First-principles data

reaction Ni(dmap)2* → Ni(CH3N(CH3)CH2C(CH3)O)(dmap)* + H* on Al/Ni-terminated NiAl(110) precovered with 12.2 Al per nm², 1.64 nm² cell, dmap: 1-dimethylamino-2-propoxide
functional: harmonic transition-state theory on optB88-vdW//rev-vdW-DF2
remark: the same calculation in rev-vdW-DF2 missed its lab check on clean surfaces' barriers; only an estimate, as no saddle converged; may be too fast, as any rise to the separated fragments isn't counted; further bonds break past the saddle
log10 of the rate constant of the forward reaction in s⁻¹ at 200 °C: 0.0
log10 of the rate constant of the forward reaction in s⁻¹ at 300 °C: 2.5
log10 of the rate constant of the forward reaction in s⁻¹ at 400 °C: 4.3
log10 of the reaction probability per incident gas molecule at 300 °C: 0.0

the reaction cyclo[CH(SiCl2)CHCHCHCH]* → (Cp)* + SiCl2* on Mo/Si-terminated tetragonal MoSi2(110)
functional: harmonic transition-state theory on RPBE//rev-vdW-DF2
log10 of the rate constant of the forward reaction in s⁻¹ at 200 °C: 6.9
log10 of the rate constant of the forward reaction in s⁻¹ at 300 °C: 8.3
log10 of the rate constant of the forward reaction in s⁻¹ at 400 °C: 9.4
300 °C reverse rate constant per site at unit coverages, log10(k/s⁻¹): 11.5

reaction Ti(N(CH3)2)2Cl2* → Ti(CH3NCH2)(N(CH3)2)Cl2* + H* on Si-terminated C54-TiSi2(111) precovered with 8.8 Si per nm², slab area 1.36 × 10⁻¹⁴ cm² per cell
functional: harmonic transition-state theory on r²SCAN+rVV10//rev-vdW-DF2
remark: the same calculation in rev-vdW-DF2 missed its lab check on clean surfaces' barriers; may be too fast, as any rise to the separated fragments isn't counted
log10 of the rate constant of the forward reaction in s⁻¹ at 200 °C: 3.8
log10 of the rate constant of the forward reaction in s⁻¹ at 300 °C: 5.5
log10 of the rate constant of the forward reaction in s⁻¹ at 400 °C: 6.8
log10 of the reaction probability per incident gas molecule at 300 °C: -5.6

the reaction CH2OH* → CH2* + OH* on Al-terminated D023-ZrAl3(110)
functional: harmonic transition-state theory on rev-vdW-DF2
remark: this method missed its lab check on barriers
log10 of the rate constant of the forward reaction in s⁻¹ at 200 °C: 6.5
log10 of the rate constant of the forward reaction in s⁻¹ at 300 °C: 7.8
log10 of the rate constant of the forward reaction in s⁻¹ at 400 °C: 8.7
300 °C reverse rate constant per site at unit coverages, log10(k/s⁻¹): -9.1

reaction Ru(tmm)(CO)3* → Ru(CO)3* + tmm* on Al-terminated RuAl(100) precovered with 5.0 C2H5 per nm², 1.61 nm² cell, tmm: trimethylenemethane
functional: harmonic transition-state theory on optB88-vdW//rev-vdW-DF2
remark: the same calculation in rev-vdW-DF2 missed its lab check on clean surfaces' barriers; DFT didn't follow the whole path; may be too fast, as any rise to the separated fragments isn't counted
log10 of the rate constant of the forward reaction in s⁻¹ at 200 °C: -6.7
log10 of the rate constant of the forward reaction in s⁻¹ at 300 °C: -3.7
log10 of the rate constant of the forward reaction in s⁻¹ at 400 °C: -1.6
log10 of the probability of reaction per impinging gas molecule at 300 °C, provided the layer does not block it: -16.5

reaction AlH3(N(CH3)3)* → AlH2(N(CH3)3)* + H* on Mo(110) precovered with 2.3 (Cp) per nm², slab area 1.75 × 10⁻¹⁴ cm² per cell
functional: harmonic transition-state theory on optB88-vdW//rev-vdW-DF2
remark: the same calculation in rev-vdW-DF2 missed its lab check on clean surfaces' barriers; it may split as it lands; may be too fast, as any rise to the separated fragments isn't counted
log10 of the rate constant of the forward reaction in s⁻¹ at 200 °C: 12.0
log10 of the rate constant of the forward reaction in s⁻¹ at 300 °C: 12.3
log10 of the rate constant of the forward reaction in s⁻¹ at 400 °C: 12.4

the reaction Ni(PF3)2* → Ni(PF3)* + PF3* on Ni-terminated δ-Ni2Si(100) (axes b < a < c)
functional: harmonic transition-state theory on RPBE//rev-vdW-DF2
remark: no saddle, as the path falls straight to the products
log10 of the rate constant of the forward reaction in s⁻¹ at 200 °C: 11.4
log10 of the rate constant of the forward reaction in s⁻¹ at 300 °C: 11.5
log10 of the rate constant of the forward reaction in s⁻¹ at 400 °C: 11.6
300 °C reverse rate constant per site at unit coverages, log10(k/s⁻¹): 1.4

CH$_{3}$CH(CH$_{3}$)OH* → CH$_{3}$C(CH$_{3}$)OH* + H* on EtCp-precovered Rh(111) (1.9 EtCp/nm²), slab area 1.57 × 10⁻¹⁴ cm² per cell
functional: harmonic transition-state theory on rev-vdW-DF2
remark: this method missed its lab check on clean surfaces' barriers; may be too fast, as any rise to the separated fragments isn't counted
log10 of the rate constant of the forward reaction in s⁻¹ at 200 °C: 6.0
log10 of the rate constant of the forward reaction in s⁻¹ at 300 °C: 7.2
log10 of the rate constant of the forward reaction in s⁻¹ at 400 °C: 8.1

the reaction CH2CNH* → CH2CN* + H* on Al/Cu-terminated η2-CuAl(001) (axes b < c < a)
functional: harmonic transition-state theory on r²SCAN+rVV10//rev-vdW-DF2
remark: the same calculation in rev-vdW-DF2 missed its lab check on barriers
log10 of the rate constant of the forward reaction in s⁻¹ at 200 °C: -2.5
log10 of the rate constant of the forward reaction in s⁻¹ at 300 °C: 0.3
log10 of the rate constant of the forward reaction in s⁻¹ at 400 °C: 2.2
300 °C reverse rate constant per site at unit coverages, log10(k/s⁻¹): 1.1
log10 of the reaction probability per incident gas molecule at 300 °C: 0.0

the reaction NH3* → NH2* + H* on Ir(211) precovered with 14.6 F per nm², 1.09 nm² cell
functional: harmonic transition-state theory on rev-vdW-DF2
remark: this method missed its lab check on clean surfaces' barriers; the layer has a lower arrangement that the search missed; the barrier may be too high, as the path starts above the reactants' lowest state; the surface itself rearranges; the layer rearranges into a higher form than its reference, and a lower one may exist
log10 of the rate constant of the forward reaction in s⁻¹ at 200 °C: -19.8
log10 of the rate constant of the forward reaction in s⁻¹ at 300 °C: -14.0
log10 of the rate constant of the forward reaction in s⁻¹ at 400 °C: -10.0
log10 of the probability of reaction per impinging gas molecule at 300 °C, provided the layer does not block it: -7.4

the reaction CH3OH* → CH2OH* + H* on Ru(0001) precovered with 9.8 CO per nm², 1.02 nm² cell
functional: harmonic transition-state theory on rev-vdW-DF2
remark: this method missed its lab check on clean surfaces' barriers
log10 of the rate constant of the forward reaction in s⁻¹ at 200 °C: 2.0
log10 of the rate constant of the forward reaction in s⁻¹ at 300 °C: 3.8
log10 of the rate constant of the forward reaction in s⁻¹ at 400 °C: 5.1
300 °C reverse rate constant per site at unit coverages, log10(k/s⁻¹): 4.6

splitting of adsorbed SiBr$_{2}$I into adsorbed SiBr$_{2}$ and one iodine adatom on the silicon-terminated (210) face of HfSi (axis lengths b < c < a)
functional: harmonic transition-state theory on optB88-vdW//rev-vdW-DF2
remark: the same calculation in rev-vdW-DF2 missed its lab check on barriers
log10 of the rate constant of the forward reaction in s⁻¹ at 200 °C: 12.1
log10 of the rate constant of the forward reaction in s⁻¹ at 300 °C: 12.2
log10 of the rate constant of the forward reaction in s⁻¹ at 400 °C: 12.2
300 °C reverse rate constant per site at unit coverages, log10(k/s⁻¹): 9.0

reaction Cu(hfac)(cod)* → Cu(hfac)* + cod* on Al-terminated θ-CuAl2(001) precovered with 21.9 Cu per nm², 1.83 nm² cell, cod: 1,5-cyclooctadiene, hfac: hexafluoroacetylacetonate
functional: harmonic transition-state theory on r²SCAN+rVV10//rev-vdW-DF2
remark: the same calculation in rev-vdW-DF2 missed its lab check on clean surfaces' barriers; the surface itself rearranges; the layer rearranges into a lower form than its reference; an adsorbed state may be short-lived; it may split as it lands; the barrier may be far too high, as the path may not begin at the reactant's lowest pose; counts from the reactant's rearranged layer; the top may be too high, as its layer is in a higher form than the reactant's; the layer is metastable; only an estimate, as no saddle converged; may be too fast, as any rise to the separated fragments isn't counted
log10 of the rate constant of the forward reaction in s⁻¹ at 200 °C: 10.0
log10 of the rate constant of the forward reaction in s⁻¹ at 300 °C: 10.4
log10 of the rate constant of the forward reaction in s⁻¹ at 400 °C: 10.7

reaction Co(iPr-amd)2* → Co(CH3CH(CH3)NC(CH2)NCH(CH3)CH3)(iPr-amd)* + H* on Si-terminated CoSi2(111) precovered with 6.1 H per nm², 1.49 nm² cell, iPr-amd: N,N'-diisopropylacetamidinate
functional: harmonic transition-state theory on rev-vdW-DF2
remark: this method missed its lab check on clean surfaces' barriers; may be too fast, as any rise to the separated fragments isn't counted
log10 of the rate constant of the forward reaction in s⁻¹ at 200 °C: 5.6
log10 of the rate constant of the forward reaction in s⁻¹ at 300 °C: 6.9
log10 of the rate constant of the forward reaction in s⁻¹ at 400 °C: 7.8

reaction Hf(CpH)(NH2)Cl* → Hf(CpH)Cl* + NH2* on Hf/N-terminated HfN(100)
functional: harmonic transition-state theory on r²SCAN+rVV10//rev-vdW-DF2
remark: the same calculation in rev-vdW-DF2 missed its lab check on barriers
log10 of the rate constant of the forward reaction in s⁻¹ at 200 °C: -0.1
log10 of the rate constant of the forward reaction in s⁻¹ at 300 °C: 2.2
log10 of the rate constant of the forward reaction in s⁻¹ at 400 °C: 3.7
300 °C reverse rate constant per site at unit coverages, log10(k/s⁻¹): 9.6

the reaction Ni(tmeda)(CH3)Cl* → Ni(tmeda)Cl* + CH3* on Al-terminated Ni2Al3(10-11), tmeda: tetramethylethylenediamine
functional: harmonic transition-state theory on rev-vdW-DF2
remark: this method missed its lab check on barriers; a bond is so stretched that an adsorbate may be little more than its pieces
log10 of the rate constant of the forward reaction in s⁻¹ at 200 °C: 9.8
log10 of the rate constant of the forward reaction in s⁻¹ at 300 °C: 10.3
log10 of the rate constant of the forward reaction in s⁻¹ at 400 °C: 10.7

the reaction BOC(CH3)(CHC(CH3)(O))* → acac* + B* on Pt(111), acac: acetylacetonate
functional: harmonic transition-state theory on optB88-vdW//rev-vdW-DF2
remark: the same calculation in rev-vdW-DF2 missed its lab check on barriers
log10 of the rate constant of the forward reaction in s⁻¹ at 200 °C: -3.3
log10 of the rate constant of the forward reaction in s⁻¹ at 300 °C: -0.3
log10 of the rate constant of the forward reaction in s⁻¹ at 400 °C: 1.8
300 °C reverse rate constant per site at unit coverages, log10(k/s⁻¹): 12.2

reaction H2* → 2 H* on Al/Sc-terminated Al3Sc(111) precovered with 16.4 Al per nm², slab area 1.16 × 10⁻¹⁴ cm² per cell
functional: harmonic transition-state theory on r²SCAN+rVV10//rev-vdW-DF2
remark: the same calculation in rev-vdW-DF2 missed its lab check on clean surfaces' barriers
log10 of the rate constant of the forward reaction in s⁻¹ at 200 °C: 2.8
log10 of the rate constant of the forward reaction in s⁻¹ at 300 °C: 3.9
log10 of the rate constant of the forward reaction in s⁻¹ at 400 °C: 4.8
log10 of the reaction probability per incident gas molecule at 300 °C: -7.4

*SiH$_{3}$I → *SiH$_{2}$I + *H on Mo$_{5}$Si$_{3}$(110) (Si-terminated)
functional: harmonic transition-state theory on r²SCAN+rVV10//rev-vdW-DF2
remark: the same calculation in rev-vdW-DF2 missed its lab check on barriers; it probably has a faster way to split; no saddle, as the path falls straight to the products
log10 of the rate constant of the forward reaction in s⁻¹ at 200 °C: 10.9
log10 of the rate constant of the forward reaction in s⁻¹ at 300 °C: 11.2
log10 of the rate constant of the forward reaction in s⁻¹ at 400 °C: 11.5
300 °C reverse rate constant per site at unit coverages, log10(k/s⁻¹): 4.7
log10 of the reaction probability per incident gas molecule at 300 °C: 0.0

SiH$_{3}$N(CH$_{3}$)$_{2}$* → N(CH$_{3}$)$_{2}$* + SiH$_{3}$* over CoSi(100) terminated by Co and Si, iPr-amd precoverage 1.3 nm⁻², 1.56 nm² cell, iPr-amd: N,N'-diisopropylacetamidinate
functional: harmonic transition-state theory on r²SCAN+rVV10//rev-vdW-DF2
remark: the same calculation in rev-vdW-DF2 missed its lab check on clean surfaces' barriers; it may split as it lands; the program warned about an electronic state; only an estimate, as no saddle converged; the slab's lower magnetic state isn't used; may be too fast, as any rise to the separated fragments isn't counted
log10 of the rate constant of the forward reaction in s⁻¹ at 200 °C: 1.0
log10 of the rate constant of the forward reaction in s⁻¹ at 300 °C: 3.1
log10 of the rate constant of the forward reaction in s⁻¹ at 400 °C: 4.6

reaction SiH2I2* → SiHI2* + H* on Si-terminated PtSi(011) (axes b < a < c) precovered with 3.8 CH2CHCH2 per nm², slab area 1.58 × 10⁻¹⁴ cm² per cell
functional: harmonic transition-state theory on rev-vdW-DF2
remark: this method missed its lab check on clean surfaces' barriers; the barrier may be too high, as the path starts above the reactants' lowest state; the layer rearranges into a higher form than its reference, and a lower one may exist
log10 of the rate constant of the forward reaction in s⁻¹ at 200 °C: 2.6
log10 of the rate constant of the forward reaction in s⁻¹ at 300 °C: 4.3
log10 of the rate constant of the forward reaction in s⁻¹ at 400 °C: 5.5
300 °C reverse rate constant per site at unit coverages, log10(k/s⁻¹): -0.2
log10 of the probability of reaction per impinging gas molecule at 300 °C, provided the layer does not block it: -8.2

formation of IrF$_{5}$* and F* from IrF$_{6}$* on the Al/Ir-terminated IrAl(110) slab with H preadsorbed at an areal density of 7.8 nm⁻², slab area 1.02 × 10⁻¹⁴ cm² per cell
functional: harmonic transition-state theory on optB88-vdW//rev-vdW-DF2
remark: the same calculation in rev-vdW-DF2 missed its lab check on clean surfaces' barriers; the layer rearranges into a higher form than its reference, and a lower one may exist; an adsorbed state may be short-lived; may be too fast, as any rise to the separated fragments isn't counted
log10 of the rate constant of the forward reaction in s⁻¹ at 200 °C: 12.4
log10 of the rate constant of the forward reaction in s⁻¹ at 300 °C: 12.4
log10 of the rate constant of the forward reaction in s⁻¹ at 400 °C: 12.4

SiH$_{3}$CH$_{3}$* dissociation into SiH$_{2}$CH$_{3}$* and H* on Si-terminated TaSi$_{2}$(10-12) with 7.9 preadsorbed Br atoms per nm², slab area 1.53 × 10⁻¹⁴ cm² per cell
functional: harmonic transition-state theory on rev-vdW-DF2
remark: this method missed its lab check on clean surfaces' barriers; the surface itself rearranges; an adsorbed state may be short-lived; the layer has a lower arrangement that the search missed; the layer rearranges into a higher form than its reference, and a lower one may exist; may include a further rebuilding of the surface; only an estimate, as no saddle converged
log10 of the rate constant of the forward reaction in s⁻¹ at 200 °C: -1.5
log10 of the rate constant of the forward reaction in s⁻¹ at 300 °C: 0.7
log10 of the rate constant of the forward reaction in s⁻¹ at 400 °C: 2.3

reaction AlI3* → AlI2* + I* on Al-terminated γ-TiAl(110) precovered with 3.7 CH3CH(CH3)O per nm², slab area 1.37 × 10⁻¹⁴ cm² per cell
functional: harmonic transition-state theory on rev-vdW-DF2
remark: this method missed its lab check on clean surfaces' barriers; the surface itself rearranges; the layer rearranges into a higher form than its reference, and a lower one may exist; it may split as it lands; the saddle has no imaginary mode on a rigid slab; the search may have missed a lower arrangement of the layer; the barrier may be too low, as DFT didn't follow the whole path; an earlier saddle may be higher; may be too fast, as any rise to the separated fragments isn't counted
log10 of the rate constant of the forward reaction in s⁻¹ at 200 °C: 9.8
log10 of the rate constant of the forward reaction in s⁻¹ at 300 °C: 10.2
log10 of the rate constant of the forward reaction in s⁻¹ at 400 °C: 10.6